## copper molybdate (CuMoO<sub>4</sub>) in Cmcm, no. 63
r2SCAN+U results
quadrupole coupling size (Mo): 1.57 MHz
highest NQR line (Mo): 0.463 MHz

## CrGaMnRh in F-43m, no. 216
r²SCAN results
plasma frequency: 4.19 eV
rms Fermi velocity: 5.02 ×10⁵ m/s
resistivity times mean free path: 15.0 ×10⁻¹⁶ Ω m²
spin polarisation of current: 80 %

## Br<sub>8</sub>Co<sub>2</sub>CsLa in R-3, no. 148
r2SCAN+U+rVV10 results
electron density of states mass: 21 m_e
effective density of conduction states at 300 K: 2.4e+21 per cm³
distance to the next conduction band of its spin: 0.20 eV
hole mass: 5.6 m_e
hole density of states mass: 8.7 m_e
effective density of valence states at 300 K: 6.4e+20 per cm³

## Mn(NH<sub>2</sub>SO<sub>3</sub>)<sub>2</sub>·4H<sub>2</sub>O in P2<sub>1</sub>/c, no. 14
r2SCAN+U+rVV10 results
mean Bader basin volume (N): 14.7 Å³
mean Bader basin volume (H): 2.1 Å³
mean Bader basin volume (Mn): 10.0 Å³
mean Bader basin volume (S): 3.9 Å³
mean Bader basin volume (O): 16.6 Å³

## CaGaSbO5 in C2/c
r2SCAN shifted to the HSE06 gap results
refractive index at long wavelengths: 1.81
electronic permittivity: 3.29
refractive index at 589 nm: 1.84
birefringence at long wavelengths: 0.031
birefringence at 589 nm: 0.031
Abbe number: 43

## GeIrLi<sub>4</sub>O<sub>6</sub> in C2, no. 5
r²SCAN results
calculated least direct gap: 0.32 eV

## K<sub>3</sub>O<sub>6</sub>Sr<sub>2</sub>W in P-1, no. 2
HSE06 results
sizes of the largest moments within atomic spheres (W): 0.43 μB

## AuBa<sub>4</sub>O in P2<sub>1</sub>/m, no. 11
r²SCAN results
field gradient Vzz (O): -0.24 ×10²¹ V/m²
field gradient's asymmetry (O): 0.69
quadrupole coupling size (O): 0.147 MHz
highest NQR line (O): 0.041 MHz

## CaNSr in R3m, no. 160
r2SCAN+rVV10 results
states at the Fermi level: 0.28 per eV per atom

## Cs<sub>2</sub>O<sub>8</sub>P<sub>2</sub>V in Pnma, no. 62
r2SCAN+U results
electron density of states mass: 8.9 m_e
effective density of conduction states at 300 K: 6.7e+20 per cm³
distance to the next conduction band of its spin: 0.00 eV
distance to the conduction bottom of the other spin: 0.71 eV
hole mass: 12 m_e
hole density of states mass: 6.8 m_e

## GaMgNiRh in F-43m, no. 216
r²SCAN results
elastic constant (C11): 170 GPa
elastic constant (C12): 149 GPa
elastic constant (C44): 93.9 GPa

## F<sub>6</sub>GaLiSi in P312, no. 149
r2SCAN shifted to the HSE06 gap results
refractive index at long wavelengths: 1.50
electronic permittivity: 2.25
refractive index at 589 nm: 1.52
birefringence at long wavelengths: 0.003
birefringence at 589 nm: 0.007
Abbe number: 37